## Ag3Ca2 (space group Immm)
r2SCAN results
electron-phonon coupling constant λ: 0.241
electrons' mean free path at 300 K: 14.53 nm

## La2Al3Ga (space group Pmm2)
PBEsol results
electron-phonon coupling constant λ: 0.470
electrons' mean free path at 300 K: 4.546 nm

## NbO (space group Pm-3m), pressure: 2.5 GPa
PBEsol results
electron-phonon coupling constant λ: 0.460
electrons' mean free path at 300 K: 9.372 nm

## Cd5Cu (space group Pmmm), lattice parameters set to Ag5Cu values
PBEsol results
electron-phonon coupling constant λ: 0.254
electrons' mean free path at 300 K: 24.92 nm

## CoP (space group Pnma)
r2SCAN results
electron-phonon coupling constant λ: 0.327
electrons' mean free path at 300 K: 5.946 nm

## Ru3Sc2Sn (space group Cmmm)
r2SCAN results
electron-phonon coupling constant λ: 0.245
electrons' mean free path at 300 K: 11.63 nm

## NW (space group Cm)
PBEsol results
electron-phonon coupling constant λ: 0.137
electrons' mean free path at 300 K: 18.14 nm

## TiMoN2 (space group Amm2), on the lattice of WMoN2
PBEsol results
remark: doubtful
electron-phonon coupling constant λ: 0.115
electrons' mean free path at 300 K: 13.59 nm